* Ba2Y2Bi2S (I4/mmm): GGA-PBEsol (remark: without LO-TO splitting) top zone-centre optical mode 393 cm^-1
* Hf₃Se₄ (C2/m, #12): PET-OMat-S (machine-learned potential) (remark: without LO-TO splitting) top zone-centre optical mode 217 cm^-1
* SnPdAg₂F₈ (P1̄, #2): SevenNet-0 (machine-learned potential) (remark: doubtful: it relaxed to a cell whose proportions differ from the given one's by over 8%; without LO-TO splitting) top zone-centre optical mode 532 cm^-1
* Al2BP2As (I-4m2): PET-OMAD-S+D3(BJ) (machine-learned potential) (remark: without LO-TO splitting) top zone-centre optical mode 639 cm^-1
* BiSb₅Se₆Te₃ (Cm, #8): MACE-MPA-0+D3(BJ) (machine-learned potential) (remark: without LO-TO splitting) top zone-centre optical mode 197 cm^-1
* PdTa₂ (P4/nmm, #129): GGA-PBEsol (remark: without LO-TO splitting) top zone-centre optical mode 191 cm^-1
* VNi5 (Cmmm): MEAM (force field) (remark: doubtful: it relaxed to a cell whose proportions differ from the given one's by over 8%; without LO-TO splitting) top zone-centre optical mode 470 cm^-1
* Bi₃Se₃O (P6₃/m, #176): SevenNet-0 (machine-learned potential) (remark: without LO-TO splitting) top zone-centre optical mode 303 cm^-1
* Ni₂FeMn (R3m, #160): GGA-PBEsol (remark: doubtful; without LO-TO splitting) top zone-centre optical mode 304 cm^-1
* Ba3Cu4Sb4 (C2/m): GGA-PBEsol (remark: without LO-TO splitting) top zone-centre optical mode 207 cm^-1
* Sn₆Cu₂Au₃Co (C2/m, #12): GGA-PBEsol (remark: without LO-TO splitting) top zone-centre optical mode 242 cm^-1
* Ir2CoZn (P4mm): GGA-PBEsol (remark: without LO-TO splitting) top zone-centre optical mode 253 cm^-1
* Sc₅Sb₄Se (Immm, #71): PET-OMat-S (machine-learned potential) (remark: without LO-TO splitting) top zone-centre optical mode 227 cm^-1
* MoW₂Nb₂Ta (Cmmm, #65): PET-OMat-S (machine-learned potential) (remark: without LO-TO splitting) top zone-centre optical mode 225 cm^-1
* Al₂CuNi₃ (Cmmm, #65): GGA-PBEsol (remark: without LO-TO splitting) top zone-centre optical mode 367 cm^-1
* Ru2PtNi (R3m): GGA-PBEsol (remark: without LO-TO splitting) top zone-centre optical mode 265 cm^-1